DFT results

When a surface Mo atom (bonded to 10 Mo, and to C of the adsorbate; 0.1 Å above the adsorbate-free surface's top heavy atom; one of 2 alike) beside reacted tricarbonyl(2,3-dimethylbutadiene)ruthenium (split into C8H10O2Ru (on Mo) and CO (on Mo)) on pristine Mo(110) (coverage = 0.89/nm2) is calculated with PBEsol ΔSCF on r2SCAN+rVV10 geometries (remark: its lab check passed, but had no case like this; other products may be lower), the core-level Mo 3d5/2 binding energy (from the Fermi level, calibrated to one measured line) is 227.69 eV and the core-level Mo 3d5/2 binding-energy shift (relative to the substrate's own line) is -0.21 eV.